Computed values

Boltzmann equation in PET-MAD, on a structure that the potential relaxed and DFT didn't predicts that Ag2CdGeTe4 in I-42m (temperature: 300) has a mean frequency-normalised phonon linewidth at 300 K from MLIP-based Boltzmann transport of 4.47 %, a MLIP-BTE fraction of phonon thermal conductivity arising from intermode tunneling at 300 K of 6.60 %, a Γ_4ph/Γ_total of heat-carrying modes (300 K, BTE, ML potential) of 21.8 % and a MLIP-BTE mean free path Λ_50 at 50% thermal conductivity accumulation at 300 K of 64.9 nm.
Boltzmann equation in PET-OMat, on a structure that the potential relaxed and DFT didn't gives Ca1 O2 V1 in R-3m (temperature: 300) a mean frequency-normalised phonon linewidth at 300 K from MLIP-based Boltzmann transport of 0.90 %, a MLIP-BTE fraction of phonon thermal conductivity arising from intermode tunneling at 300 K of 0.74 %, a Γ_4ph/Γ_total of heat-carrying modes (300 K, BTE, ML potential) of 6.3 % and a MLIP-BTE mean free path Λ_50 at 50% thermal conductivity accumulation at 300 K of 20.4 nm.